DFT results

| compound | symmetry | case | functional | result |
|---|---|---|---|---|
| (110) tetragonal Al3 Ni2 Ta1 surface | #123 | 4.0 Å film | PBEsol+DMFT | largest long-lived d-shell local moment in the paramagnetic state 0.054 μB; max. instantaneous d moment 0.944 μB; quasiparticle mass enhancement 1.137 |
| RhPdIn2 | P4/mmm | - | PBEsol+DMFT | largest long-lived d-shell local moment in the paramagnetic state 0.099 μB; max. instantaneous d moment 1.133 μB |
| RuPt3 | - | (110) film, about 10 Å thick ({100} on the underlying cubic axes), with Au for the outermost Pt | PBEsol+DMFT | largest long-lived d-shell local moment in the paramagnetic state 0.992 μB; max. instantaneous d moment 1.832 μB; quasiparticle mass enhancement 1.493 |
| chalcopyrite CuAlS<sub>2</sub> | #122 | molybdenum-for-aluminum substitution, 1 in 8 | PBEsol+DMFT | largest long-lived d-shell local moment in the paramagnetic state 0.999 μB; max. instantaneous d moment 1.730 μB |